crystal; symmetry; case; method; remark; energy of substitution [eV]
Ti2AlC MAX phase; P63/mmc; Sb substituting for Ti, 1 in 16; LDA; doubtful: it includes the strain energy of another functional's geometry; 4.37
Sc4InN3; P63/mmc; V substituting for Sc (3-fold site), 1 in 24; PBEsol; doubtful; 1.51
Ti2Si3; P63/mmc; Zr substituting for Ti, 1 in 16; HSE06; doubtful: it includes the strain energy of another functional's geometry; -0.19
Pb7S3Se3Te; Cm, No. 8; point defect Sn(Pb) (site 2 of 7), 1 in 21; LDA; doubtful: it includes the strain energy of another functional's geometry; 0.25
SC16 gallium monoarsenide; Pa-3, No. 205; point defect Sc(Ga), 1 in 16; optB88-vdW; doubtful: it includes the strain energy of another functional's geometry; -1.35
Chevrel phase Mo6CaS8; -; point defect P(S) (next to 1 Ca and 3 Mo), 1 in 16; SG4; doubtful: it includes the strain energy of another functional's geometry; 1.81
MgAl2O4 spinel; Fd-3m; Fe substituting for Al, 1 in 16; PBEsol; -; 5.29
Ag2SrS2; Fddd, No. 70; point defect K(Sr), 1 in 6; HSE06; doubtful: it includes the strain energy of another functional's geometry; 3.55
B2 InRh; -; point defect Ta(Rh), 1 in 16; PET-OMAD-S (machine-learned potential); -; 2.31
tritin tetraoxide; P21/c, No. 14; point defect Co(Sn) (6-fold site), 1 in 12; r2SCAN; doubtful: it includes the strain energy of another functional's geometry; 3.32
3R-CuScO2; -; point defect Ta(Cu), 1 in 7; MACE-MPA-0 (machine-learned potential); -; 0.26
ZrO2; P42/nmc; Te substituting for Zr, 1 in 8; HSE06; doubtful: it includes the strain energy of another functional's geometry; 9.09
CuSr; P63/mmc, No. 194; point defect Pd(Cu) (site 2 of 2), 1 in 16; r²SCAN+rVV10; -; -1.05
FeIr3; Pm-3m; In substituting for Ir, 1 in 24; r²SCAN+rVV10; doubtful: it includes the strain energy of another functional's geometry; 0.39
Al3Ga5N6P2; Cm, No. 8; point defect Sn(P) (next to 3 Al and 1 Ga), 1 in 4; r2SCAN; -; 4.67
InAsS; P21/m, No. 11; point defect P(As), 1 in 8; HSE06; -; 0.34